Computed values

crystal; space group; system; functional; remark; defect formation energy at mid-gap [eV]; favored charge state for the Fermi level at the gap center [e]
monoclinic ZrO₂; P2₁/c; iron incorporated on the zirconium sublattice, using elemental reference phases for the atomic chemical potentials; rev-vdW-DF2 with HSE06 band edges; not checked against measurements; 7.42; -1